DFT results

| formula | symmetry | functional | result |
|---|---|---|---|
| Ga2La4O9 cuspidine | - | DFT-r2SCAN | density 5.68 g/cc; formation energy ΔE_cp relative to the most competing phases -4 meV per atom; cohesive energy (E_coh) 6.35 eV atom⁻¹ |
| TaWB2 | P21/m | DFT-r2SCAN | density 14.91 g/cc; formation energy ΔE_cp relative to the most competing phases 17 meV per atom; cohesive energy (E_coh) 7.68 eV atom⁻¹; electronic DOS g(E_F) 0.33 per eV per atom |
| SnPdTh | Pnma, no. 62 | DFT (LDA) | density 11.31 g/cc; formation energy ΔE_cp relative to the most competing phases 39 meV per atom; electronic DOS g(E_F) 0.63 per eV per atom |
| Al4MgAs4Te | Pca2_1, no. 29 | r2SCAN+rVV10 | density 3.80 g/cc; formation energy ΔE_cp relative to the most competing phases 39 meV per atom; cohesive energy (E_coh) 3.81 eV atom⁻¹ |